DFT results

| formula | space group | system | theory | remark | enthalpy of formation [eV/atom] | experiment |
|---|---|---|---|---|---|---|
| Cu2SnP2 | P-3m1 | - | DFT (r2SCAN) | - | -0.01 | - |
| WAl | P4/nmm | - | SOGGA | - | -0.09 | - |
| Fe4NiAl5 | P4/mmm | - | BEEF-vdW | doubtful: it includes the strain energy of another functional's geometry | -0.39 | - |
| Mo2C | Pnnm | - | r2SCAN+D3(BJ)-ATM | - | -0.17 | Mo2C (hexagonal, P63/mmc): formation enthalpy -11 kcal/mol, or -0.159 eV/atom |
| BaI4 | P-1 | - | revTPSS | doubtful: it includes the strain energy of another functional's geometry | -1.26 | - |
| ordered CaNi2Al1.5Ga0.5 | C222 | - | DFT (LDA) | doubtful: it includes the strain energy of another functional's geometry | -0.43 | - |
| Sc3SiSe | P21/m | - | DFT (r2SCAN) | - | -1.09 | - |
| Ag2Al6AsP3Te4 | Fmm2 | - | TPSS | doubtful: it includes the strain energy of another functional's geometry | -0.40 | - |
| YSc2CuAl3Ge2 | Amm2 | - | DFT (PBEsol) | - | -0.68 | - |
| ordered Sn0.25Si0.75O2 | P3 | - | hybrid DFT (HSE06) | - | -2.56 | - |
| TaNbNi2Al4 | Cm | - | rev-vdW-DF2 | doubtful: it includes the strain energy of another functional's geometry | -0.25 | - |
| Ga6Te5Se | Cm | two-dimensional crystal, number of layers: 1 | MACE-MPA-0+D3(BJ) (machine-learned potential) | - | -0.28 | - |
| InGa4Bi | P6/mmm | - | PET-OMat-S (machine-learned potential) | doubtful: it relaxed to a cell whose proportions differ from the given one's by over 8% | 0.07 | - |
| Ca2HfO4 | Pbam | - | SOGGA11 | - | -2.83 | - |
| SrSn2Te3 | P-3m1 | - | hybrid DFT (HSE06) | - | -0.79 | - |
| FeCo3Ni8 | P-31m | - | DFT (LDA) | doubtful: it includes the strain energy of another functional's geometry | 0.01 | - |
| Ti5ZnGa2 | I4/mmm | - | DFT (LDA) | doubtful: it includes the strain energy of another functional's geometry | -0.33 | - |
| Sc3FeGa3Sn2 | P-62m | - | DFT (r2SCAN) | - | -0.49 | - |
| ordered Sn4As3Se0.5S0.5 | Immm | - | DFT (r2SCAN) | - | -0.12 | - |
| La4AgAl | P4/mmm | - | r2SCAN-L | doubtful: it includes the strain energy of another functional's geometry | -0.19 | - |
| CaTaIr | P4/nmm | - | DFT (PBEsol) | - | -0.37 | - |
| SrThCl6 | R-3 | - | DFT (r2SCAN) | doubtful: it includes the strain energy of another functional's geometry | -2.58 | - |
| ordered Cr3Sn0.25Si0.75 | Fm-3 | - | r2SCAN+rVV10 | - | -0.01 | - |
| Sr2Cu2Zn | Immm | - | DFT (LDA) | doubtful: it includes the strain energy of another functional's geometry | -0.07 | - |
| V3TeSe5 | Cm | - | r2SCAN+D3(BJ) | - | -0.74 | - |
| YNiIn | P-62m | - | r2SCAN+rVV10 | - | -0.57 | - |
| La2PdGa | P4/mmm | - | r2SCAN+SOC | - | -0.69 | - |
| Y2Pt4InAl | P-3m1 | - | r2SCAN+SOC | doubtful: it includes the strain energy of another functional's geometry | -1.12 | - |
| MgLa3Ce3Sn | P-4m2 | - | MS0 | doubtful | -0.21 | - |
| YHo2Cs3Se6 | C2/m | - | DFT (r2SCAN) | not the ground state; doubtful: it includes the strain energy of another functional's geometry | -2.04 | - |
| TiNi2Cu | Pmmn | - | MACE-MPA-0 (machine-learned potential) | - | -0.34 | - |
| ordered Cd0.25Mg0.25Hg0.5S0.75Se0.25 | Pm | - | DFT (PBEsol) | - | -0.57 | - |